Computed values

Calculations on orthorhombic ZnGaF₅ (zinc gallium fluoride) (space group Immm) (+1.5% uniaxial strain parallel to [100]) with GLLB-SC yield a calculated energy band gap of 7.32 eV.

Calculations on monoclinic Mo₂Re₂S₅TeSe₂ (space group Pm) (+1.5% strain along [100], no Poisson relaxation) with rVV10 yield a calculated energy band gap of 0.00 eV.

With LDA, we obtain for Li3SeH (space group Pm-3m) a calculated energy band gap of 3.56 eV.

Calculations on triclinic Fe₂As₂N₃Br₃ (space group P1) with evGW0@r2SCAN yield a calculated energy band gap of 1.20 eV.